formula	space group	theory	remark	enthalpy of mixing ΔH_mix from the P-62m end members Hf₃Zr₃GeSi₂ and Nb₃Zr₃GeSi₂ [meV per atom]
HfNb₂Zr₃GeSi₂	Amm2	AM05	doubtful: it includes the strain energy of another functional's geometry	-9.360